First-principles data

Crystal & Case & Functional & Remark & Mean nearest-neighbor distance of Na [Å] & Displacement of Na from the lattice site [Å] & Mean nearest-neighbor distance of the replaced atom in the undoped host [Å] \\
\hline
ZnSe (space group F-43m) doped with 6.9×10²⁰ cm⁻³ Na occupying 3.12% of the Zn sublattice & periodic array of neutral dopants, at the undoped r2SCAN lattice, site symmetry -43m & DFT (r2SCAN) & not checked against measurements & 2.669 & 0.00 & 2.454 \\